| Compound | Symmetry | Case | experimental value | Functional | Remark | Result |
|---|---|---|---|---|---|---|
| elementary reaction cyclo[CH2CH2CH2CH2CH2CH2CH2CH2]_ads → cyclo[CH2CH2CH2CH2CH2CH2CH2CH]_ads + H_ads over Al/Cu-terminated eta2-CuAl(001) (axis setting b < c < a) | - | - | - | harmonic transition-state theory on optB88-vdW//rev-vdW-DF2 | the same calculation in rev-vdW-DF2 missed its lab check on barriers | log10 k_f(200 °C) in s⁻¹ -2.1; log10 k_f(300 °C) in s⁻¹ 0.4; log10 k_f(400 °C) in s⁻¹ 2.2; log10 of the reverse rate constant in s⁻¹ at 300 °C, per site at unit coverages -0.6; log10 γ at 300 °C, γ = reaction probability per gas-surface collision -9.9 |
| In vacancy near the heterointerface of In0.5Ga0.5As grown pseudomorphically on InP(001) | - | 5.1 Å into the In0.5Ga0.5As from interface 1, at a site bonded to 4 As | - | hybrid DFT (HSE06) | one site in one model; the defect moves or rebonds away from this site; not converged with the cell's size; this method missed its lab check | effective correlation energy U_eff at charge state +2 -0.51 eV; effective correlation energy U_eff at charge state +1 1.05 eV; effective correlation energy U_eff at charge state 0 -0.51 eV |
| SiH3SiH2 on Si-terminated CoSi2(111) with a preadsorbed PF3 density of 1.8 × 10¹⁴ cm⁻² | - | 1.12 nm² cell | - | RPBE//rev-vdW-DF2 | the same calculation in rev-vdW-DF2 missed its lab check on clean surfaces; an adsorbed state may be short-lived | formation energy with SiH4(g) and H2(g) as reference states -0.17 eV |
| HfZrO4 | Pc | Al on Zr's site, net spin 1 μB at charge 0 and 0 μB at charge -1 | - | HISS | the same atoms are lower as another defect; such values missed their lab check | full width at half maximum of the emission band at 0 K for electron capture at charge 0 0.59 eV |
| bare Nb(110) | - | ordered monolayer of the carboxylic acid C7H6O2 (R-COOH → RCOO* + ½ H2, R = phenyl), 5.21 molecules per nm², 2 per cell | - | BEEF-vdW on rev-vdW-DF2 geometries | not checked against measurements | work function of the bare surface 4.68 eV |
| amorphous CaMgSi2O6 | - | one H2O molecule, at one cell's bottleneck, centred 1.93 Å from the nearest atom of the undisturbed glass, closest contact H to O 1.53 Å | - | rev-vdW-DF2 on r2SCAN+rVV10 geometries | not checked against measurements; a learned potential made the glass; bonds of the glass change; for the intact gas, which may also react with the glass; a lower path may be missing | gas permeation barrier, taken as the maximum insertion energy along the easiest path through the glass with respect to the free gas 0.49 eV; activation energy for diffusion, from the most stable site to the top of the easiest path through the glass 1.68 eV |
| sphalerite-type cadmium telluride | - | Te-site Bi | CdTe (F-43m): defect level above the valence band 0.3 eV (single crystal, for Bi, acceptor, presumed Te site), defect level above the valence band 0.3 eV (single crystal, for Bi, acceptor, presumed Bi on Te site) | hybrid DFT (HSE06) | spin-orbit coupling matters here, and is left out; not checked against measurements | donor level (+1/0) above E_v 0.14 eV; donor level (+1/0) below E_c 1.44 eV; acceptor level (0/-1) above E_v 0.60 eV; acceptor level (0/-1) below E_c 0.98 eV |
| monoclinic ZrO2 | P21/c | C on O's site next to Nb on Zr's site, charge -2, spin 1/2, on the O site with 4 Zr at a mean 2.21 Å, about C1 symmetry, nucleus: C with 1 Nb at 2.02 Å and 3 Zr at 2.15 to 2.21 Å, part of the defect, 2.02 Å from the atom with the most spin | - | DD-PBE0 on HSE06 geometries | - | isotropic HFCC for ¹³C -13.5 MHz; anisotropic ¹³C HFC A_aniso (A∥ = A_iso + 2A_aniso) 2.69 MHz; Voronoi spin population of the atom 0.001 electrons |
| reactant complex of the gas-phase insertion Ru(CH3)Cp(CO)2 + SiCl2 → Ru(SiCl2CH3)Cp(CO)2 | - | singlet | - | PBE0-D3(BJ)//ωB97X-D3(BJ) | not checked against measurements | enthalpy change from the free reactants at 298 K -35.0 kJ/mol |
| hydroxylated bixbyite In2O3(111), with 3.4 bridging OH per nm² | - | reaction O-H* + Sn(iPr)(NMe2)3 → O-Sn(iPr)(NMe2)2* + HNMe2 (first ligand exchange), 1.78 nm² cell | - | rev-vdW-DF2//r2SCAN+rVV10 | r2SCAN+rVV10 missed its lab check on barriers; the path ends above the lowest product, and the step's own rise may be far lower | overall energy barrier including desorption (largest rise from any state to a later one) 0.71 eV |
| fluorinated rutile SnO2(110) slab with 9.3 surface F per nm² | - | reaction Sn* + 4 F* + 3 H(Me2amd)(g) → Sn vacancy + SnF(Me2amd)3(g) + 3 HF(g) (Me2amd = N,N'-dimethylacetamidinate) at a top Sn atom (originally bonded to 5 O and 1 F), 1.29 nm² cell | - | RPBE//r2SCAN+rVV10 | r2SCAN+rVV10 missed its lab check on which materials etch; sensitive to the slab's thickness | ΔE_rxn per atom removed (overall reaction) 3.57 eV |
| CoCl2 surface with (10-14) orientation | - | ligand transfer Cl* + Al(CH3)3 → CH3* + AlCl(CH3)2, which hands CH3 to a top Co atom (originally bonded to 5 Cl), 1.49 nm² cell | - | HSE06-D3(BJ)//r2SCAN+rVV10 | not checked against measurements | E_ads before reaction (negative = bound) -1.04 eV; overall reaction energy, separated reactants to separated products 0.76 eV |
| rearranged amorphous SiO2 with free OH, then modified by adding 0.7 HF per nm² | - | recoil ejection of F from the surface, kick along the outward normal to the F atom, which has 1 F-Si bond to the surface and is outermost, 1.45 nm² cell at 0 K | - | DFT (r2SCAN) | not checked against measurements; a learned potential made the glass | single-point removal energy of neutral F with no geometry optimization 7.07 eV |
| Co(0001) + 4.8 Cl/nm² (adsorbed on the bare surface) | - | removal of one surface atom as Co(g), 0.63 nm² cell | - | RPBE//r2SCAN+rVV10 | not checked against measurements; an upper bound | E_removal (easiest site found, any ligands from the surface) 5.17 eV |
| amorphous In-Ga-O with In:Ga = 1:1 | - | O atom (bonded to 2 In and 1 Ga; 2.63 Å from the defect) at an O vacancy holding two H (charge +2; as one H on metal and a hydroxyl; the missing O was bonded to 2 In and 2 Ga; nearest metals Ga at 2.0 Å, In at 2.3 Å, Ga at 2.3 Å, In at 3.0 Å and In at 3.3 Å) | - | LAK on r2SCAN geometries | such values missed their lab check; a learned potential made the glass | ¹⁷O quadrupolar coupling constant C_Q 5.59 MHz |
| O-site N with added F close to the a-Al2O3/a-InGaZnO4 interface | - | 6.5 Å into the amorphous InGaZnO4 from interface 1 | - | HISS | one site in one model; includes a wider rearrangement of the stack; its depth differs with its charge; not checked against measurements | binding energy with respect to atomic F (positive = exothermic binding), q = +1 → +1 4.36 eV; energy released on binding a free F atom, with the Fermi level at the conduction-band minimum of amorphous InGaZnO4 4.27 eV |
| aqueous cleavage of the Si-O bond of SiF3-OAl(OH)3⁻ (a cluster model of a silicate of Al) by HF with H3O⁺ | - | 3 further explicit waters, etchant at 1 mol/L, its parts already together, associative path | - | ωB97M-V/SMD//B3LYP-D4 | this method missed its lab check; includes the metal's uptake of water; the metal may hold too few waters; forms with a further bridge, which can be much lower, were left out | Gibbs energy change ΔG for forming the prereaction complex from the separated reactants at 25 °C -44.3 kJ/mol; Gibbs free energy of the first transition state (Si-F bond formation) relative to the separated reactants at 25 °C -30.2 kJ/mol; ΔG(INT1, adduct) at 25 °C relative to separated reactants -57.7 kJ/mol; ΔG(separated reactants → TS2) at 25 °C (H transfer) -29.4 kJ/mol; relative Gibbs energy of the adduct INT2 (25 °C, separated reactants as zero) -36.7 kJ/mol; relative Gibbs energy of the third transition state (Si-O bond formation, 25 °C, separated reactants = 0) -25.8 kJ/mol |
| the reaction TiF* + H* → Ti* + HF* on Si/Ti-terminated Ti5Si3(0001) | - | - | - | harmonic transition-state theory on RPBE//rev-vdW-DF2 | the program warned about an electronic state | log10 of the forward rate constant in site⁻¹ s⁻¹ at 200 °C and unit coverages -17.5; log10 of the forward rate constant in site⁻¹ s⁻¹ at 300 °C and unit coverages -12.0; log10 of the forward rate constant in site⁻¹ s⁻¹ at 400 °C and unit coverages -8.1; log10 of the reverse rate constant in s⁻¹ at 300 °C, per site at unit coverages 12.8 |
| Si(100)-(2×1):H,NH2 (one of each per dimer, NH2 at the same end of every dimer in a row) | - | band of the rock of CH2 bonded to C and N (mixed with the rock of CH3 bonded to C; one mode per cell) at the reacting site after the step N-H* + Hf(NEtMe)4 → N-Hf(NEtMe)3* + HNEtMe, 1.2 nm² cell | - | DFT (PBEsol) | not checked against measurements; the product may have lower forms; rough, from few k-points | absolute IR intensity A per cell (E ∥ surface, both directions summed) 4.9 km/mol |
| amorphous In-Ga-O with In:Ga = 1:5 | - | Ga atom (bonded to 5 O; 3.38 Å from the defect) at an O vacancy (charge +2; the missing O was bonded to 3 Ga; nearest metals Ga at 2.0 Å, Ga at 2.0 Å, Ga at 2.3 Å, Ga at 2.8 Å and Ga at 3.0 Å) | - | DFT (r2SCAN) | not checked against measurements; a learned potential made the glass; without the cell's charged background, about 0.2 eV higher per unit of positive charge; with the core hole its sign may differ | ΔE_B(Ga 1s, initial state) with respect to the pristine-film Ga average -0.12 eV; initial-state gallium 1s core-electron binding energy minus that of the same atom without the defect 0.27 eV |
| tetragonal tantalum arsenide (TaAs) | I4_1md, tetragonal | substrate-free layer, 1.17 nm thick, parallel to the (001) plane, 8 atomic layers, unlike faces with the top one Ta-terminated, with 8.4 H atoms/nm² adsorbed in an ordered layer on the top face, 300 K, current along the more conductive in-plane <100> axis | - | RPBE on rescaled r2SCAN geometries | not checked against measurements; for the clean film: a lower magnetic state may have been missed | ballistic conductance relative to the clean film along the same crystal direction 1.30 |
| amorphous Al2O3 with 7.2 F per nm² | - | etch step *AlF + *O + HF(g) + HF(g) → *AlF-F + *O-H + HF(g) (HF splitting its H-F bond over AlF and O, with a second HF as the proton's relay), at a site with one Al that starts bonded to F at 1.78, O at 1.80, O at 1.88, O at 1.88 and O at 1.88 Å, 1.11 nm² cell | - | rev-vdW-DF2//r2SCAN+rVV10 | not checked against measurements; one patch of a glass that a learned potential made; one site of one small amorphous model; other bonds change too; the surface is metastable, as it has a lower form | overall reaction energy at the best site identified (reactants and products both separated) -1.35 eV |
| acid dissociation [Y(HSO4)(H2O)8]²⁺ ⇌ [Y(SO4)(H2O)7]⁺ + H2O + H⁺ in water | - | ligand, in any protonation state: sulfate | - | ωB97M-V/SMD//B3LYP-D4 with 12 explicit outer waters | this method missed its lab check; the method's mean absolute error on like measurements is 1.6 log units | negative base-10 logarithm of the acid dissociation constant at 25 °C -3.7; ΔG° of reaction at 25 °C -21.0 kJ/mol |
| monoclinic hafnium oxide | P2_1/c, monoclinic | interstitial H atom complexed with Hf-site W, net spin 1 μB at charge +2 and 2 μB at charge +1, in a metastable form at charge +1 | - | HISS | the pair isn't bound at some charges; this method missed its lab check | double donor level (+2/+1) above E_v 3.70 eV; double donor level (+2/+1) below E_c 2.88 eV |
| one Se guest atom on free-standing monolayer h-BN containing a four-atom pore (one N site and its three neighbours) with 6 rim O substituents | - | - | - | transition-state theory on RPBE-D3(0) on r2SCAN+rVV10 geometries | not checked against measurements; the atom probably desorbs more easily than it passes; rough, by a factor of ten or more; no tunnelling | log10 of the rate constant in s⁻¹ for crossing the barrier through the sheet from the landing site at 25 °C -17.8; log10 of the rate constant in s⁻¹ for crossing the barrier through the sheet from the landing site at 400 °C -1.6 |
| otherwise unpassivated Ge(001)-(2×1) | - | reaction Ga(CH3)2* → GaCH3* + CH3* (decomposition of an adsorbed fragment; the group's CH3 moves to a surface Ge atom that is three or more bonds from its site, and its Ga atom bonds to a surface Ge atom that is bonded to its site) at neighbouring atoms of two dimers in one row (Ge-Ga(CH3)2 and Ge-CH3), 2.56 nm² cell | - | transition-state theory on RPBE//r2SCAN+rVV10 | r2SCAN+rVV10 missed its lab check on barriers; a lower path may exist; the surface rearranged as it relaxed | lg(k/s⁻¹) at 300 °C 5.3; lg(k/s⁻¹) at 400 °C 6.3; lg(k/s⁻¹) at 500 °C 6.9 |
| a shorted capacitor of polar (Pca21) Hf0.5Zr0.5O2 (001) between Ti-ended TiN(111) electrodes | - | 8 cation planes thick, ordered alloy, rock-salt TiN strained to fit the film, abrupt single-domain model, polarization counted from cubic fluorite, polarized from bottom to top, with one added H atom between cation planes 5 and 6 from the bottom, one per 79 Å², neutral cell, planes counted from the interface that the polarization points away from | - | r2SCAN+rVV10 | not checked against measurements; the film became distorted at an interface | defect-induced Δ(E_band − E_F) in cation plane 7 0.13 eV; defect-induced Δ(E_band − E_F) in cation plane 8 0.06 eV |
| zinc-blende BP | F-43m | Mo on B's site, neutral, 1 unpaired electron | - | hybrid DFT (HSE06) | rough, as its electronic state depends on the k-points | separation between the molybdenum atom and each of its 4 nearest phosphorus atoms 2.23 angstrom |
| amorphous In-Ga oxide (In:Ga = 3:1) | - | O atom (bonded to 3 In; 2.65 Å from the defect) at an O vacancy holding two H (charge 0; as two H on metals; the missing O was bonded to 3 In and 1 Ga; nearest metals In at 2.1 Å, Ga at 2.2 Å, In at 2.3 Å, In at 2.4 Å and In at 3.3 Å) | - | DFT (r2SCAN) | such values missed their lab check; a learned potential made the glass | ¹⁷O quadrupolar coupling constant C_Q 4.82 MHz; η (EFG) 0.68 |
| single C adatom on the Al(110) surface | - | - | - | RPBE | the same calculation in r2SCAN+rVV10 missed its lab check on barriers | activation energy for adatom hopping along the easiest direction 0.529 eV; surface migration energy by the hopping mechanism, second easiest direction 0.625 eV |
| CH3* dissociation to CH2* and H* on Mo/Si-terminated t-MoSi2(110) | - | - | - | harmonic transition-state theory on r2SCAN+rVV10//rev-vdW-DF2 | the same calculation in rev-vdW-DF2 missed its lab check on barriers | log10 k_f(200 °C) in s⁻¹ 8.1; log10 k_f(300 °C) in s⁻¹ 9.0; log10 k_f(400 °C) in s⁻¹ 9.6; log10 of the reverse rate constant in s⁻¹ at 300 °C, per site at unit coverages 6.6 |
| magnesium aluminate spinel | - | O-site Se | - | hybrid DFT (HSE06) | - | nearest-neighbour distance d_NN of Se (neighbour: O), charge +4 1.81 angstrom; Se displacement from the ideal lattice site, charge state +4 1.26 angstrom; nearest-neighbour distance d_NN of Se (neighbour: O), charge +2 1.92 angstrom; Se displacement from the ideal lattice site, charge state +2 0.65 angstrom; nearest-neighbour distance d_NN of Se (neighbour: Al), charge +1 2.37 angstrom; Se displacement from the ideal lattice site, charge state +1 0.57 angstrom |